DFT results

crystal, space group, system, method, remark, result, expt.
trigonal Sn2SiGe3, P3m1, "Sb_{Ge} center (next to 1 Si and 3 Sn), 1/12 substitution", PET-MAD-S 1.6 (machine-learned potential), -, substitution energy 0.42 eV, -
tetragonal CoRuCu2Al8, I4/mmm, -, GGA-PBEsol, -, formation energy -0.23 eV/atom, -
monoclinic ScGaO3, C2/m, -, MACE-MPA-0 (machine-learned potential), -, formation energy -2.88 eV/atom, -
monoclinic AgAuNi4Sn4, Pm, -, DFT-LDA, -, formation energy -0.23 eV/atom, -
PbO, P4/nmm, -, DFT-LDA, doubtful: it includes the strain energy of another functional's geometry, formation energy -1.33 eV/atom, formation enthalpy -219.1 kJ/mol (red tetragonal)
Ge3Si5, P3m1, "neutral H interstitial, 32-atom cell", GGA-PBE, -, largest shift of a host atom 0.448 Å, -
hexagonal ordered Sn1.5Ge0.5C, P63mc, "Ga_{Sn} center (next to 4 C), x_Ga = 16.7%", DFT-LDA, -, density of states within about 0.4 eV of the Fermi level 0.133 states/eV per atom, -
rhombohedral In7As6Sb, R3m, "Hg_{In} center (site 1 of 7), x_Hg = 14.3%", HSEsol, -, calculated gap between filled and empty levels 0.000 eV, -